Q: What does r2SCAN+rVV10 give for ordered GeTe0.75Se0.25 (space group R3m)?
A: The hole mass (in the ab plane) is 0.19 m_e and the hole mass (along c) is 0.22 m_e.

Q: What does r2SCAN+U give for CrO3Sr (space group P4/mbm)?
A: The hole mass (in the ab plane) is 1.9 m_e.

Task: estimate the DFT-r2SCAN result for hexagonal PuH3 (space group P63/mmc).
Answer: hole mass (in the ab plane) 0.99 m_e and hole mass (along c) 8.1 m_e

Q: What does r2SCAN+rVV10 give for KCeAuS3 (space group Cmcm)?
A: The hole mass (along a) is 0.79 m_e and the hole mass (along c) is 2.6 m_e.

Q: What does DFT-r2SCAN give for Gd4Hf3O12 (space group P-1)?
A: The hole mass (at 27° from [110]) is 10 m_e, the hole mass (at 5° from [101]) is 13 m_e and the hole mass (at 23° from the normal to the ac plane) is 22 m_e.

Task: estimate the r2SCAN+rVV10 result for C6H17BClN (space group P21).
Answer: hole mass (along b) 4.4 m_e

Q: What does r2SCAN+rVV10 give for Br5NdSm (space group P21/m)?
A: The hole mass (along b) is 2.8 m_e and the hole mass (at 2° from c) is 46 m_e.

Task: estimate the DFT-r2SCAN result for Zn3MnS4 (space group P3m1).
Answer: hole mass (in the ab plane) 4.5 m_e

Task: estimate the r2SCAN+rVV10 result for C12H13NO3 (space group P21).
Answer: hole mass (along b) 0.99 m_e

Task: estimate the r2SCAN+rVV10 result for Ba6Te3SeS2 (space group C2/m).
Answer: hole mass (along b) 0.70 m_e, hole mass (along a) 0.71 m_e and hole mass (normal to the ab plane) 1.1 m_e

Task: estimate the DFT-r2SCAN result for BaCdLa2O5 (space group I4/mcm).
Answer: hole mass (in the ab plane) 1.5 m_e and hole mass (along c) 2.5 m_e

Task: estimate the r2SCAN+rVV10 result for Cs2LaNpSe4 (space group P-3m1).
Answer: hole mass (in the ab plane) 0.58 m_e